Simulation summary

Compound, Space group, Case, Functional, Remark, Result
HCOOH* dissociation to CHOH* and O* on the Mo(321) surface at a Cp precoverage of 2.4 nm⁻², -, 1.67 nm² of surface per periodic cell, r2SCAN+rVV10//rev-vdW-DF2, the same calculation in rev-vdW-DF2 missed its lab check on clean surfaces' barriers; the layer has a lower arrangement that the search missed; the clean surface's cell may differ in width, "transition-state destabilization relative to the clean surface, both energies referenced to the gas (positive = less stable) -0.04 eV"
fluorine ingress at the Si/Ti-terminated (210) face of TiSi, -, "axes b < c < a, 1.0 F atoms/nm², from its most stable site up to 2.15 Å deep to that 2.15 to 4.3 Å deep", r2SCAN+rVV10 on rescaled rev-vdW-DF2 geometries, not checked against measurements; a host atom moved far off its site; the saddle leads to a state with a displaced host atom, overall electronic energy barrier (w/o ZPVE) 1.15 eV
amorphous In-Zn-O with In:Zn = 1:5, -, "O atom (bonded to 1 In and 3 Zn; 3.01 Å from the defect) at an O vacancy (charge +2; the missing O was bonded to 4 Zn; nearest metals Zn at 1.7 Å, Zn at 2.4 Å, Zn at 2.7 Å, Zn at 2.9 Å and In at 3.1 Å)", r²SCAN, "not checked against measurements; a learned potential made the glass; includes a lasting rearrangement of the glass; without the cell's charged background, about 0.2 eV higher per unit of positive charge; with the core hole its sign may differ", initial-state O 1s core-level binding energy shift relative to the O average in the defect-free film -0.02 eV; initial-state ΔBE(O 1s) vs. the same atom without the defect 0.14 eV
ZnS, "F-43m, #216", "Cu_Zn substitutional defect at a 30° Shockley partial with S core, Burgers vector 1/6⟨112⟩, line along ⟨110⟩, glide plane (111), core structure: glide set, unreconstructed, one defect per 15.2 Å of line", HSE06 on r2SCAN geometries, "the same calculation in r2SCAN missed its lab check in Si; includes the potential of a charged line, which depends on the cell", binding energy to the dislocation in charge state -1 (positive = attractive) -0.31 eV